Calculated properties

formula, space group, system, method, remark, orientationally averaged effective hole mass (harmonic average) [m_e]
FrCsPtH2, P4/mmm, 2:2 superlattice, r²SCAN, doubtful, 2.612